cubic GaAs, B-As pair (B_Ga–As_Ga), charge +1, spin 1/2, about Cs symmetry, nucleus: Ga with 4 As at 2.45 to 2.46 Å, 10.52 Å from the atom with the most spin / PBEsol on HSE06 geometries / Voronoi spin population of the atom 0.010 electrons